Q: What does DFT-HSE06 give for Cs3PdF5 (space group P4/mmm)?
A: The calculated energy gap is 4.55 eV.

Task: estimate the DFT-HSE06 result for monoclinic Ba2NdAlO5 (space group P21, No. 4) (remark: 4f levels left out).
Answer: calculated energy gap 5.31 eV